* monoclinic TlMnO₃ (C2/m), transition: Néel: r²SCAN+U fit to orders Weiss temperature θ from a fit to spin-configuration energies -14 K
* tetragonal K₂Na₃Cd₅O₅F₅ (P4mm): DD-r²SCANH with spin-orbit coupling DD-r²SCANH direct–fundamental gap difference E_g,dir − E_g 1.23 eV
* W2N3 (R-3m): r²SCAN+rVV10 total magnetic moment per atom 0.0 μ_B/atom
* BiPd6Te3 (C2/m): r²SCAN formation energy from the elements -0.3 eV per atom
* trigonal TlAgCdSe₂ (P3̄m1): r²SCAN+rVV10 total magnetic moment per atom 0.0 μ_B/atom
* BaMn2O3 (Immm): r²SCAN formation energy from the elements -2.2 eV per atom
* trigonal Be₁₆Al₂Si₂C₁₁ (P3̄m1): r²SCAN calculated minimum direct energy gap 2.24 eV
* tetragonal LiCa₂AuN₂ (P4₂/mnm): r²SCAN formation energy from the elements -0.8 eV per atom
* orthorhombic Sc₃BeC₄ (Immm): r²SCAN bulk modulus K 167 GPa
* monoclinic TlBa₂SbO₆ (C2/m): r²SCAN ion-clamped dielectric constant (r²SCAN) 5.30
* tetragonal NaMg₂TlBi₂ (P4mm): r²SCAN+rVV10 modulus of rigidity (G) 9 GPa, modulus of elasticity 25 GPa
* SrCuO2 (P42/mmc): r²SCAN+rVV10 maximum magnetic moment on an individual atom 0.39 Bohr magnetons, magnetization 0.00 T, magnetic energy difference ΔE = E_other − E_FM (lowest-energy other order) -16 meV per magnetic atom
* monoclinic FeScNb₂O₈ (P2/c): r²SCAN+U ρ_calc 5.09 g/cm³, ΔE vs. competing phases 0 meV atom⁻¹
* tetragonal Rb₂AlF₅ (P4/mmm): r²SCAN+rVV10 ρ_calc 3.46 g/cm³, ΔE vs. competing phases 3 meV atom⁻¹, crystal binding energy relative to isolated atoms 4.78 eV per atom
* tetragonal MnTe (P4/nmm), transition: Néel: PBE force theorem force-theorem Weiss temperature -2196 K, force-theorem magnon bandwidth 125 meV, force-theorem magnon velocity 33.5 km s⁻¹; vs lab value: MnTe (phase not stated): Curie-Weiss temperature = -690 K (hexagonal layer magnetic ion lattice)
* elpasolite Cs₂KScCl₆: r²SCAN formation energy from the elements -2.4 eV per atom